Calculated properties

Compound	Case	Method	Remark	Spectral weight kept by the unfolded band (at the Fermi surface) [%]	Share of the band on Sb (at the Fermi surface) [%]	Share of the band on the replaced atom before doping (at the Fermi surface) [%]
2H-stacked MoTe$_2$ (P63/mmc) in which antimony substitutes for 2.08% of the tellurium atoms (impurity density 5.4×10²⁰ cm⁻³)	layered crystal in bulk form, neutral dopant superlattice, r2SCAN+rVV10 cell parameters of the undoped host, SOC excluded	TASK on r²SCAN+rVV10 geometries	not checked against measurements	64	8.0	0.6